{"formula": "CsRbLi2Br4", "sg": "Imm2", "xc": "optPBE-vdW", "conduction-band effective mass [mₑ]": 0.38}
{"formula": "CsLaS2", "sg": "R-3m, no. 166", "case": "+1.6% biaxial strain in the (11-20) plane", "xc": "r2SCAN meta-GGA", "remark": "doubtful", "conduction-band effective mass [mₑ]": 0.59}
{"formula": "ZnAl2O4 spinel", "case": "-0.5% uniaxial strain along [110]", "xc": "HSE06 hybrid DFT", "conduction-band effective mass [mₑ]": 0.37}
{"formula": "NaLiInGaS4", "sg": "P1", "xc": "r2SCAN meta-GGA", "conduction-band effective mass [mₑ]": 0.37}
{"formula": "GeBi4Se7", "sg": "P-3m1", "xc": "TASK", "conduction-band effective mass [mₑ]": 0.20}
{"formula": "HfZr2Pt4As4", "sg": "I-42m, no. 121", "xc": "r2SCAN meta-GGA", "conduction-band effective mass [mₑ]": 0.14}
{"formula": "Nb2Co2GaAs", "sg": "I-42d", "case": "on the lattice of Nb2Co2GaSb", "xc": "DFT (PBEsol)", "remark": "doubtful", "conduction-band effective mass [mₑ]": 0.51}
{"formula": "BaAsO3", "sg": "Fm-3m, no. 225", "xc": "DFT (PBEsol)", "conduction-band effective mass [mₑ]": 0.24}
{"formula": "C6H18Cr2N12", "sg": "R-3", "case": "at 2 GPa", "xc": "HSE06 hybrid DFT", "conduction-band effective mass [mₑ]": 2.51}
{"formula": "Al4NP2As", "sg": "Pmm2, no. 25", "xc": "AM05", "remark": "doubtful", "conduction-band effective mass [mₑ]": 0.21}
{"formula": "In3GaAl2As5P", "sg": "Cm", "xc": "PBEsol+D3(BJ)", "conduction-band effective mass [mₑ]": 0.04}
{"formula": "Ba2Al2O5", "sg": "P4/mmm, no. 123", "xc": "HSE06 hybrid DFT", "conduction-band effective mass [mₑ]": 0.66}